Simulation summary

clean (100)-oriented TiN surface, reaction Hf(NO3)4 → HfN3O9* + NO3* (in which further bonds part too), 1.16 nm² supercell, gas pressure 10 Pa | transition-state theory on rev-vdW-DF2//r2SCAN+rVV10 (remark: this method missed its lab check on sticking probabilities; a lower, reacted state exists; an upper limit; no saddle was found) | log10 of the fraction of impinging molecules that react at 250 °C 0.0
the gas-phase reaction MoO2Br2 + Si(OH)2(OSiH3)2 → MoO2(OSi(OH)(OSiH3)2)Br + HBr, second reactant: a molecular model of a geminal silanol; surface modeled: silica | transition-state theory with Eckart tunneling on ωB97M-V//ωB97X-D3(BJ) (remark: not checked against measurements; another of the model's groups binds in the highest saddle, which may lie too low) | log₁₀ reaction probability per collision (100 °C, high-pressure limit) -12.3 | log₁₀ reaction probability per collision (200 °C, high-pressure limit) -11.3 | log₁₀ reaction probability per collision (300 °C, high-pressure limit) -10.7 | log₁₀ reaction probability per collision (400 °C, high-pressure limit) -10.2